DFT results

[rVV10] TiWN (P4/nmm): N(E) within ~0.2 eV of EF = 0.684 states/eV per atom
[AM05] Ti2CrZn (P4/mmm): N(E) within ~0.2 eV of EF = 0.957 states/eV per atom, mean magnitude of the group velocity on the Fermi surface = 2.824 10⁵ m/s
[DFT-PBEsol] Ta3Pd (Cmmm), external pressure of 8 GPa: N(E) within ~0.2 eV of EF = 0.881 states/eV per atom, mean magnitude of the group velocity on the Fermi surface = 4.298 10⁵ m/s, arithmetic mean of the Voigt and Reuss shear moduli = 74.81 GPa, Young's modulus (Voigt–Reuss–Hill average) = 203.9 GPa, Poisson's ratio from the Hill-averaged bulk and shear moduli = 0.363, polycrystalline longitudinal sound velocity = 4.568 km/s
[DFT-HSE06] FeCo3Si2 (C2/m), external pressure of 10 GPa: N(E) within ~0.2 eV of EF = 0.092 states/eV per atom, degree of spin polarisation around EF = 100 %, maximum atom-resolved spin moment = 3.303 μ_B
[r²SCAN+D4] 1T-SiTe2 (P-3m1), +1.2% uniaxial strain parallel to [1-100]: N(E) within ~0.2 eV of EF = 0.402 states/eV per atom, mean magnitude of the group velocity on the Fermi surface = 5.024 10⁵ m/s, elastic strain energy = 0.616 meV per atom, applied uniaxial stress (σ > 0 for tension) = 0.637 GPa
[DFT-HSE06] Ag2Al (Pmmn): N(E) within ~0.2 eV of EF = 0.285 states/eV per atom
[DFT-PBEsol] SrNi3O4 (P4/mmm): N(E) within ~0.2 eV of EF = 0.682 states/eV per atom, maximum atom-resolved spin moment = 0.582 μ_B
[v2-sregTM] ordered Nb3In0.5Ga0.5 (Pm-3), -1.2% uniaxial strain parallel to [111] (remark: doubtful: the cells may differ in a second way, such as a distortion that only some of them made, so their differences needn't come from the stated change): N(E) within ~0.2 eV of EF = 1.377 states/eV per atom
[DFT (LDA)] CuPtI6 (C2/m) (remark: doubtful: the average over energy may be far from the value at the Fermi level itself, and can even change the other way): N(E) within ~0.2 eV of EF = 0.685 states/eV per atom
[DFT-PBEsol] Au4In3Sn3 (P3m1) (remark: doubtful): N(E) within ~0.2 eV of EF = 0.298 states/eV per atom
[DFT (LDA)] Au2CuSn (Fm-3m), external pressure of 4 GPa: N(E) within ~0.2 eV of EF = 0.269 states/eV per atom, mean magnitude of the group velocity on the Fermi surface = 9.090 10⁵ m/s
[DFT (LDA)] Ti3Au (P4/mmm): N(E) within ~0.2 eV of EF = 1.060 states/eV per atom, mean magnitude of the group velocity on the Fermi surface = 1.911 10⁵ m/s
[mBEEF] ordered CaMg0.5Hg0.5As2 (I-4m2), lattice parameters set to Ba2MgHgAs4 values: N(E) within ~0.2 eV of EF = 0.235 states/eV per atom
[DFT-HSE06] YMnFeGe2 (I-4m2), +1.5% biaxial strain in the (001) plane, other dimensions held: N(E) within ~0.2 eV of EF = 0.396 states/eV per atom, degree of spin polarisation around EF = -28.27 %, maximum atom-resolved spin moment = 3.630 μ_B
[DFT-r2SCAN] V2CrMo (P4/mmm): N(E) within ~0.2 eV of EF = 0.868 states/eV per atom, mean magnitude of the group velocity on the Fermi surface = 5.009 10⁵ m/s, arithmetic mean of the Voigt and Reuss shear moduli = 56.46 GPa, Young's modulus (Voigt–Reuss–Hill average) = 156.7 GPa, elastic stiffness constant C11 = 306.4 GPa, elastic stiffness constant C12 = 235.4 GPa
[DFT-PBEsol] Pd2Cu3Ni2 (R3m): N(E) within ~0.2 eV of EF = 1.008 states/eV per atom, degree of spin polarisation around EF = -42.76 %, maximum atom-resolved spin moment = 0.548 μ_B